the aqueous conversion of [Fe(C4H4O6)(H2O)3] (octahedral, quintet, ligand bound by 1 alcohol OH and 2 carboxyl O, protonated at alcohol O and coordinated alcohol O) to [Fe(C4H4O6)(H2O)5] (octahedral, quintet, ligand bound by 1 carboxyl O, protonated at alcohol O ×2), balanced by liquid water; ligand, in any protonation state: L-tartrate by ωB97M-V/SMD//B3LYP-D4 with no outer waters (remark: not checked against measurements) → standard Gibbs energy change (ΔG°, 25 °C) 8.1 kJ/mol
SiMe3Cl adsorbed on bare bixbyite Y2O3(111), coverage 0.52 per nm², reacted: split into SiC3H9 (on O and Y) and Cl (on Y), 1 Si-Cl bond opened by ωB97M-V//r²SCAN+rVV10 (remark: not checked against measurements; other products may be lower) → energy change on reactive adsorption of the gas-phase molecule (negative if exothermic) -3.94 eV
4H-SiC(0001) slab with every top-layer silicon atom terminated by one OH group, bis(ethylcyclopentadienyl)ruthenium adsorbed, 0.98 nm² supercell, gas pressure 10 Pa by transition-state theory on ωB97M-V//r²SCAN+rVV10 (remark: not checked against measurements; on the hexagonally stacked one of this polytype's two terraces) → lg θeq for molecular adsorption at 250 °C, with no reactions considered -5.9
the reaction Si2Cl6* → SiCl2SiCl3* + Cl* on Si-terminated NiSi2(111) by RPBE//rev-vdW-DF2 (remark: not checked against measurements) → reaction energy at infinite separation of the adsorbed species -0.78 eV
the gas-phase dissociative electron attachment e⁻ + HfCl4(NCMe) → HfCl3(NCMe) + Cl⁻, NCMe: acetonitrile by B2GP-PLYP-D3(BJ)//ωB97X-D3(BJ) (remark: not checked against measurements) → reaction threshold energy from thermochemistry at 0 K 1.27 eV
gaseous GeH2MeCl, name: chloro(methyl)germane by B2GP-PLYP-D3(BJ)//ωB97X-D3(BJ) (remark: not checked against measurements) → IE_v 10.86 eV, adiabatic ionization energy (AIE) 10.18 eV
bare α-Fe2O3(01-12), reaction Fe* + Al(CH3)3(g) → [1 Al in Fe's place]* + Fe(CH3)3(g) at a top Fe atom (originally bonded to 5 O), 1.35 nm² cell by RPBE//r²SCAN+rVV10 (remark: not checked against measurements) → calculated reaction energy of the conversion reaction -0.22 eV
the first intermediate in the aqueous cleavage of the Hf-O bond of Hf(OH)3-OTi(OH)3 (a cluster model of doped or mixed HfO2) by HCl, 3 further explicit waters, etchant at 1 mol/L, its parts already together, a path on which the metal first binds the new group; at this point: with the bond whole and a new group other than water on the metal by B3LYP-D4/C-PCM → distance between the central Hf and the leaving O 2.040 Å, interatomic distance between Hf and Cl in the new bond 2.545 Å, bond angle between the newly attached and departing groups 161 °
hydroxylated (-111) surface of monoclinic ZrO2, with 4.5 bridging OH groups per nm², reaction O-H* + HfCl4 → O-HfCl3* + HCl at a full inhibitor layer of aniline (bound by aniline + OH* → C6H6N* + H2O; 2.3 per nm²), 1.33 nm² supercell, gas pressure 10 Pa by transition-state theory on rev-vdW-DF2//r²SCAN+rVV10 (remark: not checked against measurements; an unconfirmed saddle; the separated products may be too high; with estimated vibrations) → log10 of the net rate per site in s⁻¹ at 150 °C, ignoring competing reactions 4.2, log10 of the net rate per site in s⁻¹ at 250 °C, ignoring competing reactions 4.1, log10 of the net rate per site in s⁻¹ at 350 °C, ignoring competing reactions 4.1
anatase cell of 16 TiO2 units with 1 Sc and 1 V occupying Ti positions, most stable configuration found, cell and ions fully relaxed, P1 symmetry, ideal anatase axes (a ≤ b), single-domain response at fixed strain, T = 0 K by r²SCAN+rVV10 with PBEsol's Born charges and ε∞ (remark: this method missed its lab check; the cell is polar, so this may be a frozen ferroelectric's response) → εr along a between E = −1 and +1 MV/cm 58.1, field-induced polarization along a at 1 MV/cm (stiffer sense) 5.05 μC/cm2, energy storage density (ESD) at 1 MV/cm in the stiffer of the ±a directions 2.47 J/cm³, P_ind at 1 MV/cm along the more polarizable of +a and −a 5.07 μC/cm2, capacitive energy density at an a-axis electric field of 1 MV/cm with the softer polarity 2.49 J/cm³
Ag1 In1 Li2 [F-43m] by RPBE (remark: not checked against measurements) → areal ballistic conductance for transport normal to the (001) plane 0.733 ×10¹⁵ S/m², areal ballistic conductance for transport normal to the (110) plane 0.712 ×10¹⁵ S/m², areal ballistic conductance for transport normal to the (111) plane 0.734 ×10¹⁵ S/m², orientation-averaged ballistic conductance per unit area 0.726 ×10¹⁵ S/m²
an extra Zn atom in amorphous LaAlO3, mean over cells' lowest sites by PBEsol on r²SCAN geometries (remark: not checked against measurements; a learned potential made the glass) → transition level ε(2+/0) measured from the VBM 2.64 eV
low-density a-InGaZnO4 containing one V_O, ρ = 5.24 g cm⁻³, number of atoms: 168, sample index: 8, Fermi level: CBM, reference: ½O2 by HISS (remark: a learned potential made the glass; not checked against measurements) → sum of the lowest formation energy and the long-range migration barrier, charge +2 5.16 eV
clean NiAl(110) with adsorbed HfCl4, molecularly adsorbed at 1.08 per nm² by rev-vdW-DF2 (remark: the same calculation in r2SCAN+rVV10 missed its lab check) → adsorption energy E_ads (negative = exothermic) -1.40 eV
C54-titanium disilicide, He interstitial defect, lowest-energy state along the hop path by r2SCAN (remark: a rival form or path lies close; not checked against measurements) → relaxation volume 11.3 Å³
glassy Ga2O3, Ga atom (with a share of the trapped electrons; neighbours O at 1.91, 2.03, 2.05 and 2.11 Å; nearest metal Ga at 2.41 Å; 4.09 Å from the defect) at interstitial H (charge -1; as a hydroxyl; nearest metals Ga at 2.5 Å, Ga at 2.6 Å, Ga at 2.6 Å, Ga at 2.7 Å and Ga at 3.0 Å) by r2SCAN (remark: such values missed their lab check; a learned potential made the glass; metals trap two of the electrons, and in HSE06 such forms are almost never as stable as charge +1) → nuclear quadrupole coupling constant C_Q of ⁷¹Ga -23.6 MHz, electric field gradient asymmetry parameter 0.26